First-principles data

Formula, Space group, Case, Method, Remark, Result
unpassivated diamond (100) 2×1 with symmetric dimers, -, "Cl atom (bonded to Hf; Cl-Hf 2.35 Å) of intact adsorbed HfCl4, coverage 0.99 per nm²", r2SCAN ΔSCF on r2SCAN+rVV10 geometries, not checked against measurements; a lower magnetic state wasn't used, core-level Cl 2p3/2 binding-energy shift (relative to Cl bonded to Hf in gaseous HfCl4) -1.95 eV; initial-state part of the Cl 2p3/2 shift (relative to Cl bonded to Hf in gaseous HfCl4) -0.69 eV; final-state (screening) part of the Cl 2p3/2 shift (relative to Cl bonded to Hf in gaseous HfCl4) -1.26 eV
a-In-Zn-O (cation ratio In:Zn = 5:1), -, "O atom (bonded to 4 In at 2.15 to 2.48 Å), defect-free, quenched sample 5", LAK on r2SCAN geometries, "such values missed their lab check; a learned potential made the glass; the sign means little, as η is near 1", quadrupole coupling C_Q of ¹⁷O 1.52 MHz
amorphous In-Zn oxide (In:Zn = 1:2), -, "O atom (neighbours In at 2.05 Å (which has 4 O), In at 2.15 Å (5 O), In at 2.27 Å (5 O); 2.35 Å from the defect) at an O vacancy (charge +2; the missing O was bonded to 2 In and 2 Zn; nearest metals Zn at 2.2 Å, In at 2.5 Å, Zn at 2.6 Å, In at 2.6 Å and Zn at 3.3 Å)", r2SCAN with a full core hole, such values missed their lab check; a learned potential made the glass, shift of the onset of the O K-edge absorption (relative to the same atom without the defect) -0.13 eV; shift of the centroid of the O K-edge absorption (relative to the same atom without the defect) -0.67 eV
product complex of the gas-phase ligand exchange Ni(acac)2 + AlI3 → Ni(acac)I + Al(acac)I2, -, triplet; acac: acetylacetonate, PBE0-D3(BJ)//ωB97X-D3(BJ), not checked against measurements; a ground state's spin is unsure, enthalpy at 298 K relative to the separated reactants -201.7 kJ/mol
clean Ir(111), -, "band of the symmetric Si-C stretch of CH3 bonded to Si (one mode per cell) at the reacting site before the step Cl* + SiMe3* → SiMe3Cl (earlier: SiMe3Cl dissociates at its bond to Cl), 1.0 nm² cell", rev-vdW-DF2, such values missed their lab check in r2SCAN+rVV10, harmonic wavenumber 599 cm-1
pristine Mo(110) after an uptake of 3.6 N atoms nm⁻², -, "recoil ejection of MoN from the surface, kick along the outward normal to the group MoN as a whole with ligands that it shared with its neighbours, which has 10 Mo-Mo and 2 N-Mo bonds to the surface and whose Mo lies 1.08 Å below the highest atom, 0.84 nm² cell at 0 K", RPBE on r2SCAN geometries, the same calculation in r2SCAN missed its lab check on differences between elements' cohesive energies, frozen-atom removal energy (to take neutral MoN far away with every atom frozen) 9.68 eV
Si, Fd-3m, "Sn on Si's site at the Frank partial of vacancy type, Burgers vector 1/3⟨111⟩, line along ⟨110⟩, fault plane (111), core structure: 5/7 ring, with every atom fourfold, one defect per 15.4 Å of line", DFT (r2SCAN), -, "distance from Sn to its nearest atom (at the core, charge 0) 2.57 Å; Löwdin charge of Sn (at the core, charge 0) 0.16 e; distance of its best site from the core's centre (charge 0) 3.7 Å; excess Voronoi volume of its best site in the clean core (charge 0) 9.8 %"
bilayer of MoSiGeN4 (N-Ge-N-Mo-N-Si-N from the bottom) on MoSiGeN4 (N-Si-N-Mo-N-Ge-N from the bottom) with its upper layer shifted 5/6 of the cell's long diagonal from AbBcBbA AcCbCcA stacking, -, "sites lettered from the bottom, anions in capitals, AbBcBbA BaAcAaB is at 1/3", r2SCAN+rVV10, not checked against measurements, energy relative to AbBcBbA BaAcAaB stacking 65.41 meV per unit cell; interlayer spacing between the facing atomic planes 3.146 Å
gaseous BBr3(NHMe2), -, name: tribromo(dimethylamine)boron, ωB97M-V without VV10//ωB97X-D3(BJ), -, dipole moment 6.48 D
diffusion of the Al self-interstitial along the (112)[1-10] symmetric tilt grain boundary in θ-CuAl2, -, -, DFT (PBEsol), "not checked against measurements; the defect's lowest form includes an antisite, and might come apart", migration barrier (along [1-10]) 1.12 eV
pseudomorphic Al0.25Ga0.75N on GaN(0001), -, Ga atom (bonded to 3 N at 1.97 to 2.08 Å and 1 Ga at 2.66 Å; 1.8 Å from the defect's centre; 6.1 Å into the GaN from the interface at the Ga face (0001) of GaN) at an N vacancy (charge -1; 6.2 Å into the GaN from the interface at the N face (000-1) of GaN) in a stack, hybrid DFT (HSE06), one small model of the interface; the alloy is an ordered stand-in, intrinsic-atomic-orbital (IAO) charge of Ga (ground state) 0.54 e
Ge (germanium), -, "substitutional aluminum dopant paired with a substitutional sulfur dopant, net spin 1 μB at charge 0 and 0 μB at charge -1", DD-r2SCAN, it has rearranged away from the named sites, transition level above valence band (0/-1) 0.60 eV; transition level below conduction band (0/-1) 0.10 eV
hydroxylated (101) face of α-cristobalite SiO2 with 4.9 OH nm⁻² present as single silanols, -, "band of the C-O stretch of CO bonded to Ru (the higher in wavenumber of 2 such; one mode per cell) at the reacting site after the step Ru(chd)(CO)3 → Ru(chd)(CO)2* + CO (chd = 1,3-cyclohexadiene), 1.6 nm² cell", r2SCAN+rVV10, such values missed their lab check in r2SCAN+rVV10; the product may have lower forms, harmonic wavenumber 1998 cm-1; harmonic wavenumber with D in place of H 1997 cm-1
bixbyite indium sesquioxide, "Ia-3, cubic", "carbon dopant on an oxygen site paired with a gallium dopant on an indium site, charge +4, C1 symmetry, local vibrational mode: the highest of 3 found about its light atoms, an asymmetric O-C-O stretch", DFT (r2SCAN), "its lab check passed, but had no case like this; the defect has a further local mode, which wasn't calculated", isotope shift of the harmonic wavenumber (¹³C in place of ¹²C at the defect's C) -39.0 cm-1; isotope shift of the harmonic wavenumber (¹⁸O in place of ¹⁶O at an O 1.27 Å from the defect's C) -15.0 cm-1
a-Ga-Zn-O (cation ratio Ga:Zn = 1:5), -, "Zn atom (bonded to 4 O; 2.47 Å from the defect) at an O vacancy with one H 2.5 Å away (charge -1; as H on metal; the missing O was bonded to 1 Ga and 3 Zn; the metals nearest to the vacant site are Ga at 1.6 Å, Zn at 1.6 Å, Zn at 1.7 Å, Zn at 2.5 Å and Ga at 3.2 Å)", LAK on r2SCAN geometries, "such values missed their lab check; a learned potential made the glass; metals trap two of the electrons, and in HSE06 such forms are almost never as stable as charge +1", quadrupole coupling C_Q of ⁶⁷Zn 33.5 MHz
wurtzite GaN with Be on 12.5% of the cation sites and Ge on 12.5% of the cation sites, -, "stress-free, one quasi-random Ga36Be6Ge6N48 cell", r2SCAN+rVV10, not checked against measurements, electromechanical coupling kt² 1.0 %
Si27C18O45H54 model of porous organosilicate glass (SiCOH) with two methyls for every three silicon atoms, -, "reaction Si-O + H2S → Si-SH + H-O of one molecule with one Si-O bond, at one 1.62 Å bond picked as typical, with the attacked Si bonded to 3 O and 1 C, and the leaving O to 2 Si at an angle of 141° to the bond", PBE0-D3(BJ) on r2SCAN+rVV10 geometries, the glass is a bond-switching model, "calculated gap of the cell at Γ (before the molecule comes) 7.82 eV; calculated gap of the cell at Γ (with the molecule beside it, before it reacts) 6.43 eV; calculated gap of the cell at Γ (at the transition state) 6.04 eV; calculated gap of the cell at Γ (in the product) 6.57 eV"
"zinc–oxygen bond breaking in Zn(OH)(H2O)2–OIn(OH)2(H2O) on reaction with H3PO4 in water (cluster model of an oxide of indium, gallium, zinc or tin, for example IGZO or ITO)", -, "3 further explicit waters, etchant at 1 mol/L, an alternative to the lowest path found, a path on which the metal first binds the new group", PBE0-D3(BJ)/SMD//B3LYP-D4, "this method missed its lab check; the metal has fewer neighbors than in many solids, so may react far more easily than its film; the metal may hold too few waters; ωB97M-V's barriers on metals are below measured ones; forms with a further bridge, which can be much lower, were left out", Gibbs energy barrier at 25 °C (largest rise from the reactants or any minimum reached first) 28.2 kJ/mol
product complex of the gas-phase protolysis Ru(Me-amd)2(CO)2 + CH3CH(CH3)OH → Ru(CH3CH(CH3)O)(Me-amd)(CO)2 + HMe-amd, -, "singlet; HMe-amd: N,N'-dimethylacetamidine, Me-amd: N,N'-dimethylacetamidinate", ωB97M-V//ωB97X-D3(BJ), not checked against measurements, enthalpy at 298 K relative to the separated reactants -57.3 kJ/mol
an O vacancy with added N near the interface of amorphous Al2O3 on amorphous InGa3Zn2O8, -, 0.4 Å into the amorphous Al2O3 from interface 2, hybrid DFT (HSE06), one site in one model; the defect moves or rebonds away from this site; includes a wider rearrangement of the stack; an unsure charge correction; this method missed its lab check, transition level above valence band of amorphous InGa3Zn2O8 (+5/+4) 1.67 eV
antipolar orthorhombic (Pbca) ZrO2, -, "clamped to the polar phase's (011) plane at -1% biaxial strain, in its own lowest orientation", DFT (PBEsol), not checked against measurements, shortest edge of the pseudocubic cell 5.026 Å; middle edge of the pseudocubic cell 5.068 Å; longest edge of the pseudocubic cell 5.204 Å
(0001)-oriented β-Si3N4 with surface concentrations of 6.0 × 10¹⁴ OH/cm² and 6.0 × 10¹⁴ NH/cm², -, "surface N atom (bonded to 2 H and 2 Si; donating 2 H bonds to O; 1.3 Å below the adsorbate-free surface's top heavy atom) beside intact adsorbed WF6, coverage 0.67 per nm²", HSE06 ΔSCF on r2SCAN+rVV10 geometries, "its lab check passed, but had no case like this; the surface is metastable, as it has a lower form; a bond of the surface opens", "core-level N 1s binding energy (from the vacuum level of the adsorbate-free surface, calibrated to one measured line) 405.78 eV; core-level N 1s binding-energy shift (relative to the substrate's own line) 2.88 eV"
clean GaN(10-10), -, "ordered monolayer of the carboxylic acid C9H18O2 (R-COOH → RCOO* + H*, R = octyl, H* on a surface anion), 3.04 molecules per nm², 1 per cell", rev-vdW-DF2, not checked against measurements, "reaction energy per molecule (from the uncoated surface and the gas, negative if favourable) -3.98 eV; reaction energy per area (from the uncoated surface and the gas, negative if favourable) -12.1 eV/nm²"
interface-adjacent O vacancy for o-Hf0.5Zr0.5O2(100) on a-Al2O3, -, "2.1 Å into the orthorhombic Hf0.5Zr0.5O2 from interface 2, at a site bonded to 1 Hf + 2 Zr, Fermi level at the VBM of orthorhombic Hf0.5Zr0.5O2, against O2 molecules", HISS, one site in one model; not checked against measurements, formation energy (charge +2) -2.23 eV; formation energy (charge +1) 1.98 eV; formation energy (charge 0) 6.56 eV; formation energy (charge -1) 12.48 eV; formation energy (charge -2) 18.28 eV